Simulation summary

- cubic diamond (carbon), substitutional magnesium next to substitutional oxygen (MgC–OC), charge +1, spin 3/2, about Cs symmetry, nucleus: C with 3 C at 1.47 to 1.51 Å and 1 Mg at 1.87 Å, 3.27 Å from the atom with the most spin, mean of 2 alike: DD-PBE0 on HSE06 geometries (remark: the ground state is unsure) ¹³C isotropic hyperfine parameter a_iso 20.1 MHz, axial component b of the carbon-13 hyperfine tensor (A∥ = a + 2b) 18.1 MHz, Voronoi atomic spin population ρ 0.437 electrons
- 4H-silicon carbide, aluminum-for-silicon substitution next to a scandium-for-silicon substitution (AlSi–ScSi), 4H polytype, charge -1, spin 1/2, on the hexagonal site of Si and the quasi-cubic site of Si, about Cs symmetry, nucleus: C with 3 Si at 1.85 Å and 1 Al at 1.95 Å, 3.08 Å from the atom with the most spin, mean of 2 alike: DD-PBE0 on HSE06 geometries ¹³C isotropic hyperfine parameter a_iso 4.62 MHz, axial component b of the carbon-13 hyperfine tensor (A∥ = a + 2b) 3.09 MHz, Voronoi atomic spin population ρ 0.026 electrons